DFT results

According to PET-MAD, the (111) surface plane of β-WB (space group #63) has an adsorption energy of intact CO from a machine-learned potential, with geometries optimized by the same potential of -1.68 eV.